RPBE predicts that the Co vacancy complexed with interstitial Cr in cobalt disilicide in #225 (in a hole beside the vacant site) (remark: it's magnetic in only some functionals) has an on-site magnetic moment of the Cr point defect, component along the net moment of the supercell of 0.72 μ_B.